DFT results

oxygen vacancy with incorporated fluorine near the interface between amorphous HfO2 and the amorphous Al2O3 beneath it, in the amorphous Al2O3, 0.9 Å away from interface 1 | HSE06 (remark: one site in one model; shallow levels aren't counted) | equilibrium charge state over the entire bandgap of amorphous HfO2 1 e